Computed values

the aqueous silicon oxynitride etch step in which water breaks the Si-O bond of the model cluster Si(NH2)2(OH)-OSiH3 with the help of NH3 (3 additional explicit H₂O, etchant at 1 mol L⁻¹, associative reaction path) was studied in ωB97M-V/SMD//B3LYP-D4 (remark: this method missed its lab check), where its Int3 adduct free energy vs. free reactants (25 °C) equals -6.3 kJ/mol, its free energy of TS4 (2 hydrogen transfers) relative to the isolated reactants at 25 °C equals 31.6 kJ/mol, its free energy of the adduct INT4 relative to the isolated reactants at 25 °C equals 17.5 kJ/mol, its Gibbs energy of the fifth transition state relative to the separated reactants (Si-O forms, 25 °C) equals 60.8 kJ/mol, its ΔG for forming the fifth intermediate, an adduct, from the separate reactants at 25 °C equals -15.2 kJ/mol and its free-energy change at 25 °C on going from the separated reactants to the sixth transition state (cleavage of the Si-O bond) equals 52.3 kJ/mol.